Calculated properties

| compound | symmetry | theory | interband ε2 (3 eV) | interband ε2 (5 eV) |
|---|---|---|---|---|
| orthorhombic HfTiMn | Imma | r2SCAN meta-GGA | 13 | 8.6 |